Computed values

Formula & Space group & Theory & Mean distance from Nb to its 14 nearest neighbours [Å] \\
\hline
orthorhombic NbV2As & Ama2 & DFT (PBEsol) & 2.810 \\